First-principles data

Calculations on cubic GaRh2Mn (Fm-3m) (noncollinear tetrahedral spin configuration) with GGA-PBEsol yield a magnetization M of 0.00 μB per atom.
Calculations on Ag6CdIn (P4/mmm) with PET-OMat-S (machine-learned potential) yield a C44 of 37.27 GPa and a Poisson's ratio (Hill) of 0.390.
With PBEsol+SOC, we obtain for hexagonal GaAlNp (P63/mmc) an average DOS within approximately ±0.4 eV of the Fermi level of 1.354 states/eV per atom, a largest atomic spin magnetic moment of 3.046 μB, a highest atom-resolved orbital moment m_L in absolute value of 2.426 μB and a relative energy taking the P6/mmm atomic ordering with 20% unlike-species pairs as zero of -10.15 meV per atom.
Calculations on monoclinic Sn2SrRb2S4 (C2/m) (biaxial ε_∥ = +1%, (001) plane) with evGW@r2SCAN yield a calculated minimum vertical band gap of 2.142 eV.